First-principles data

Crystal, Symmetry, System, Functional, Remark, Result
Ti4Nb4Zn, "I4/mmm, #139", "(100) facet, film 18.7 angstroms in thickness", DFT-PBEsol, -, E_surf 2.29 J/m2
fluorite-type PtAl2, -, -, DFT (r2SCAN), -, D(E) averaged from about 0.4 eV below to about 0.4 eV above EF 0.375 states/eV per atom
Au9Sn, "C2/m, #12", "(100) facet, film 18.6 angstroms in thickness", DFT-PBEsol, -, D(E) averaged from about 0.2 eV below to about 0.2 eV above EF 0.302 states/eV per atom
NbReS4, "P-1, #2", "vanadium atom occupying a Nb lattice site, 1 in every 6 substituted", rVV10, "doubtful: the cells may differ in a second way, such as a distortion that only some of them made, so their differences needn't come from the stated change", ΔE_sub 0.41 eV
In2AlTe4, "I-42m, #121", "(101) facet, film 5.7 angstroms in thickness", hybrid DFT (HSE06), -, E_vac − EF 3.75 eV
VMo, "P4/nmm, #129", "(101) facet, film 10.9 angstroms in thickness", MS-B86bl, -, D(E) averaged from about 0.2 eV below to about 0.2 eV above EF 0.896 states/eV per atom
NaTmS2O8, P21/m, "(010) surface, 3.4 Å film", hybrid DFT (HSE06), -, net magnetization 0.17 μ_B/atom
orthorhombic RuB2, -, "W_Ru defect, 1 in every 8 substituted", r2SCAN+D3(BJ), -, D(E) averaged from about 0.4 eV below to about 0.4 eV above EF 0.188 states/eV per atom
Sr3Pd, "Cmcm, #63", "V_Pd (q = 0) defect, 24-atom supercell, Pd-rich conditions", DFT-PBEsol, -, E_f 1.55 eV
Ti3TaMn2, P4/mmm, -, DFT (r2SCAN), -, a-axis length 2.983 Å; cell parameter along the c axis 9.816 Å; D_calc 8.260 g/cm³; mean nearest-neighbour distance 2.596 Å; shortest interatomic distance d_min 2.514 Å
Zn6Se5Te, "Cm, #8", "Te_Se (q = 0) defect (site 4 of 5), 36-atom supercell, elemental reference states", DFT (LDA), doubtful: it includes the strain energy of another functional's geometry, E_f 0.40 eV
Y3AsS2, "P-3m1, #164", "(11-20) facet, film 5.9 angstroms in thickness", hybrid DFT (HSE06), -, E_vac − EF 2.84 eV
fluorite PaO2, -, "(110) facet, film 3.8 angstroms in thickness", HISS, -, E_vac − EF 2.60 eV
AlGaN2, "P3m1, #156", "V_N (q = 0) defect (next to 1 Al and 3 Ga), 32-site supercell", HSE06+D3(BJ), -, computed width of the largest electronic gap close to EF 2.159 eV; computed occupied-unoccupied gap 0.000 eV
Sc3RhAl3Sn2, P-62m, -, DFT-PBEsol, -, formation energy per atom -0.75 eV/atom
Rb2ReFCl5, "I4mm, #107", "V_Re (q = 0) defect, 36-atom supercell, elemental reference states", DFT-PBEsol, doubtful: the cell's symmetry or starting geometry may have kept it from a lower structure, E_f 5.58 eV